Within HSE06+SOC, hole carriers in rhombohedral BeK4As2 in R-3m, #166 (remark: The holes are so heavy that they may hop rather than move in bands, which the calculation assumes) is found to have a S at carrier concentration 1e+18 cm⁻³ and T = 300 K of 768 μV/K, a S at carrier concentration 1e+19 cm⁻³ and T = 300 K of 570 μV/K, a S at carrier concentration 1e+20 cm⁻³ and T = 300 K of 374 μV/K and a S at carrier concentration 1e+21 cm⁻³ and T = 300 K of 185 μV/K.

Hole carriers in monoclinic LaCa2SbO6 in P21/c, #14 was studied in r²SCAN+SOC, where its S at carrier concentration 1e+18 cm⁻³ and T = 300 K equals 645 μV/K, its S at carrier concentration 1e+19 cm⁻³ and T = 300 K equals 448 μV/K, its S at carrier concentration 1e+20 cm⁻³ and T = 300 K equals 261 μV/K and its S at carrier concentration 1e+21 cm⁻³ and T = 300 K equals 117 μV/K.

Within HSE06+SOC, hole carriers in monoclinic CaTa2O11P2 in C2/c, #15 is found to have a S at carrier concentration 1e+18 cm⁻³ and T = 300 K of 638 μV/K, a S at carrier concentration 1e+19 cm⁻³ and T = 300 K of 440 μV/K, a S at carrier concentration 1e+20 cm⁻³ and T = 300 K of 245 μV/K and a S at carrier concentration 1e+21 cm⁻³ and T = 300 K of 70 μV/K.

Electron carriers in orthorhombic Li2NaAsO4 in Pmn21, #31 was studied in r²SCAN+SOC, where its S at carrier concentration 1e+18 cm⁻³ and T = 300 K equals -411 μV/K, its S at carrier concentration 1e+19 cm⁻³ and T = 300 K equals -219 μV/K and its S at carrier concentration 1e+20 cm⁻³ and T = 300 K equals -72 μV/K.

Electrons in Cu2GeO3 in Imm2 was studied in HSE06+SOC, where its S at carrier concentration 1e+18 cm⁻³ and T = 300 K equals -383 μV/K, its S at carrier concentration 1e+19 cm⁻³ and T = 300 K equals -194 μV/K and its S at carrier concentration 1e+20 cm⁻³ and T = 300 K equals -59 μV/K.

Hole carriers in orthorhombic SbAsS3 in Pnma, #62 was studied in HSE06+SOC, where its S at carrier concentration 1e+18 cm⁻³ and T = 300 K equals 607 μV/K, its S at carrier concentration 1e+19 cm⁻³ and T = 300 K equals 410 μV/K, its S at carrier concentration 1e+20 cm⁻³ and T = 300 K equals 224 μV/K and its S at carrier concentration 1e+21 cm⁻³ and T = 300 K equals 80 μV/K.

Within r²SCAN+SOC, electrons in Cu2Nb8O21 in C2/m (remark: The undoped crystal's own electrons and holes change the coefficient by 10 μV/K or more up to 10¹⁹ per cm³ at 900 K, and the second set's often at heavier doping and lower temperature too. Those values hang on the gap, and on giving electrons and holes the same relaxation time. r2SCAN usually makes a gap too narrow. HSE06 gives these bands a gap of 2.09 eV) is found to have a S at carrier concentration 1e+18 cm⁻³ and T = 300 K of -656 μV/K, a S at carrier concentration 1e+19 cm⁻³ and T = 300 K of -458 μV/K, a S at carrier concentration 1e+20 cm⁻³ and T = 300 K of -262 μV/K and a S at carrier concentration 1e+21 cm⁻³ and T = 300 K of -76 μV/K.

Within r²SCAN+SOC, hole carriers in orthorhombic MgTeO3 (magnesium tellurite) in Pnma, #62 is found to have a S at carrier concentration 1e+18 cm⁻³ and T = 300 K of 709 μV/K, a S at carrier concentration 1e+19 cm⁻³ and T = 300 K of 511 μV/K, a S at carrier concentration 1e+20 cm⁻³ and T = 300 K of 313 μV/K and a S at carrier concentration 1e+21 cm⁻³ and T = 300 K of 121 μV/K.

Hole carriers in tetragonal Sn2ZnMgAs4 in I-4, #82 was studied in HSE06+SOC, where its S at carrier concentration 1e+18 cm⁻³ and T = 300 K equals 449 μV/K, its S at carrier concentration 1e+19 cm⁻³ and T = 300 K equals 259 μV/K, its S at carrier concentration 1e+20 cm⁻³ and T = 300 K equals 106 μV/K and its S at carrier concentration 1e+21 cm⁻³ and T = 300 K equals 41 μV/K.

Within HSE06+SOC, electron carriers in rhombohedral BeZn3S4 in R3m, #160 is found to have a S at carrier concentration 1e+18 cm⁻³ and T = 300 K of -306 μV/K, a S at carrier concentration 1e+19 cm⁻³ and T = 300 K of -131 μV/K and a S at carrier concentration 1e+20 cm⁻³ and T = 300 K of -70 μV/K.

Within r²SCAN+SOC, electron carriers in monoclinic Sn3S4 in C2/m, #12 (remark: The undoped crystal's own electrons and holes change the coefficient by 10 μV/K or more up to 10¹⁸ per cm³ at 600 K and up to 10¹⁹ at 900 K, and the second set's often at heavier doping and lower temperature too. Those values hang on the gap, and on giving electrons and holes the same relaxation time. r2SCAN usually makes a gap too narrow. HSE06 gives these bands a gap of 0.73 eV) is found to have a S at carrier concentration 1e+18 cm⁻³ and T = 300 K of -351 μV/K, a S at carrier concentration 1e+19 cm⁻³ and T = 300 K of -163 μV/K, a S at carrier concentration 1e+20 cm⁻³ and T = 300 K of -61 μV/K and a S at carrier concentration 1e+21 cm⁻³ and T = 300 K of -53 μV/K.

Within HSE06+SOC, electron carriers in triclinic V3BiSr2O11 in P-1, #2 (remark: The electrons are so heavy that they may hop rather than move in bands, which the calculation assumes) is found to have a S at carrier concentration 1e+18 cm⁻³ and T = 300 K of -729 μV/K, a S at carrier concentration 1e+19 cm⁻³ and T = 300 K of -530 μV/K, a S at carrier concentration 1e+20 cm⁻³ and T = 300 K of -332 μV/K and a S at carrier concentration 1e+21 cm⁻³ and T = 300 K of -137 μV/K.

Holes in K4GeO4 in P-1 was studied in r²SCAN+SOC (remark: The holes are so heavy that they may hop rather than move in bands, which the calculation assumes), where its S at carrier concentration 1e+18 cm⁻³ and T = 300 K equals 726 μV/K, its S at carrier concentration 1e+19 cm⁻³ and T = 300 K equals 528 μV/K, its S at carrier concentration 1e+20 cm⁻³ and T = 300 K equals 331 μV/K and its S at carrier concentration 1e+21 cm⁻³ and T = 300 K equals 148 μV/K.

Within HSE06+SOC, hole carriers in cubic In7GeIrO8 in F-43m, #216 is found to have a S at carrier concentration 1e+18 cm⁻³ and T = 300 K of 752 μV/K, a S at carrier concentration 1e+19 cm⁻³ and T = 300 K of 554 μV/K, a S at carrier concentration 1e+20 cm⁻³ and T = 300 K of 356 μV/K and a S at carrier concentration 1e+21 cm⁻³ and T = 300 K of 167 μV/K.

Electrons in Li3PrBi2 in P-3m1 was studied in r²SCAN+SOC (remark: The undoped crystal's own electrons and holes change the coefficient by 10 μV/K or more up to 10²¹ per cm³ at 300 K, up to 10²¹ at 600 K and up to 10²¹ at 900 K, and the second set's often at heavier doping and lower temperature too. Those values hang on the overlap, and on giving electrons and holes the same relaxation time. r2SCAN can close a real gap. In the DFT code and without spin-orbit coupling, HSE06 gives these bands no gap), where its S at carrier concentration 1e+18 cm⁻³ and T = 300 K equals -13 μV/K, its S at carrier concentration 1e+19 cm⁻³ and T = 300 K equals -13 μV/K, its S at carrier concentration 1e+20 cm⁻³ and T = 300 K equals -17 μV/K and its S at carrier concentration 1e+21 cm⁻³ and T = 300 K equals -34 μV/K.

Within r²SCAN+SOC, holes in orthorhombic OsB2 in Pmmn (remark: The undoped crystal's own electrons and holes change the coefficient by 10 μV/K or more up to 10²¹ per cm³ at 300 K, up to 10²¹ at 600 K and up to 10²¹ at 900 K, and the second set's often at heavier doping and lower temperature too. Those values, of which some even have their sign reversed, hang on the overlap, and on giving electrons and holes the same relaxation time. r2SCAN can close a real gap. HSE06 gives these bands no gap) is found to have a S at carrier concentration 1e+18 cm⁻³ and T = 300 K of -2 μV/K, a S at carrier concentration 1e+19 cm⁻³ and T = 300 K of -2 μV/K, a S at carrier concentration 1e+20 cm⁻³ and T = 300 K of -2 μV/K and a S at carrier concentration 1e+21 cm⁻³ and T = 300 K of -2 μV/K.